Computed values

1. CaAl2Te4 (P4/nbm), (100) surface, 12.0 Å film: HSE03 electron affinity 3.78 eV
2. AuBiO2, (001) film, about 12 Å thick (on the ordered crystal's own axes): MGGAC electron affinity 3.25 eV
3. Pb$_{2}$HgSr$_{4}$ (R-3m), (0001)-oriented surface, 9.2 Å film: HSE06 hybrid DFT electron affinity 2.23 eV
4. CuScO$_{2}$, (11-20) thin film, about 10 Å thick, with In for the outermost Sc: optPBE-vdW electron affinity 3.80 eV
5. Zn$_{2}$CaSb$_{2}$ (P-3m1), (10-11)-oriented surface, 10.2 Å film: r2SCAN meta-GGA electron affinity 3.42 eV
6. ZrNH (F-43m), (110)-oriented surface, 3.5 Å film: HISS electron affinity 2.08 eV
7. ZnCaAsH (R-3m), (11-20)-oriented surface, 4.1 Å film: HSE06 hybrid DFT electron affinity 2.31 eV
8. AlAuS$_{2}$ (R-3m), (11-20)-oriented surface, 12.3 Å film: HSEsol electron affinity 3.95 eV
9. KCO$_{2}$H (Cmcm), (100)-oriented surface, 5.8 Å film: HISS electron affinity 1.32 eV
10. RhAsP (P2$_{1}$/c), (010)-oriented surface, 11.8 Å film: HSEsol electron affinity 5.00 eV
11. TlHfS2F (P21/m), (010) surface, 7.3 Å film: HSE06 hybrid DFT electron affinity 3.18 eV
12. SbAlTe$_{3}$ (P-1), (100)-oriented surface, 8.1 Å film: DFT-LDA electron affinity 4.13 eV
13. AlGaSb$_{2}$ (Pmn2$_{1}$), (100)-oriented surface, 4.3 Å film: GGA-PBEsol electron affinity 3.86 eV
14. In5PAs4 (Imm2), (010) surface, 10.7 Å film: HSE03 electron affinity 3.96 eV
15. ZnHg$_{4}$CdS$_{6}$ (Cm), (010)-oriented surface, 18.4 Å film: GGA-PBEsol electron affinity 5.16 eV
16. AgRbS$_{3}$ (C2/c), (001)-oriented surface, 10.5 Å film: HSE06 hybrid DFT electron affinity 2.50 eV
17. Ga2SeS (Cm), sheet, 2 layers: r2SCAN+D3(BJ) (remark: doubtful) electron affinity 3.58 eV
18. ZrSnS4 (P21), (100) surface, 12.5 Å film: r2SCAN meta-GGA electron affinity 5.93 eV
19. Mg$_{2}$SrF$_{6}$ (P-31m), (10-11)-oriented surface, 13.6 Å film: HSE06 hybrid DFT electron affinity 1.29 eV
20. PbFCl-type NdSF, (001)-oriented surface, 6.8 Å film: HSE06 hybrid DFT electron affinity 4.48 eV
21. V$_{2}$Al$_{2}$O$_{7}$ (C2/c), (001)-oriented surface, 4.8 Å film: r2SCAN+D3(BJ)-ATM electron affinity 4.58 eV
22. RuSr$_{2}$LiO$_{6}$ (I4/m), (100)-oriented surface, 5.4 Å film: r2SCAN meta-GGA electron affinity 4.68 eV
23. Pt2Se3Te (P2/m), sheet, 1 layer: r2SCAN+rVV10 electron affinity 4.82 eV
24. Cs$_{2}$PoAt$_{6}$ (Fm-3m), (111)-oriented surface, 6.9 Å film: r2SCAN+D3(BJ) electron affinity 3.99 eV
25. SrSnO$_{3}$ (strontium stannate) (Cmcm), (110)-oriented surface, 6.1 Å film: GGA-PBEsol electron affinity 3.77 eV
26. ZnSnTe$_{2}$ (P6$_{3}$mc), two-dimensional (2D) nanosheet, 1 layer: PBEsol+D3(BJ) (remark: doubtful) electron affinity 4.76 eV
27. Cd2CuP2O8 (P-1), (001) surface, 19.5 Å film: r2SCAN+D3(BJ)-ATM electron affinity 4.83 eV
28. In$_{2}$CuAsS$_{2}$ (I-4m2), (100)-oriented surface, 8.1 Å film: r2SCAN+D3(BJ) electron affinity 4.49 eV
29. CdHg2STe2 (Cmc21), (100) surface, 13.3 Å film: rVV10 electron affinity 4.65 eV
30. ScCuSe2 (P3m1), (11-20) surface, 11.7 Å film: r2SCAN meta-GGA electron affinity 3.78 eV
31. Zn$_{2}$MgSrF$_{8}$ (Cmmm), (010)-oriented surface, 7.0 Å film: HSEsol electron affinity 2.70 eV
32. ZnCd$_{2}$S$_{2}$Te (Imm2), (010)-oriented surface, 8.4 Å film: DFT-LDA electron affinity 4.52 eV